DFT results

gaseous SnF(hmds) (name: (bis(trimethylsilyl)amido)fluorotin) was studied in ωB97X-D3(BJ), where its Sn-F distance equals 1.965 Å, its Sn-N distance equals 2.025 Å and its F-Sn-N angle equals 96 degrees.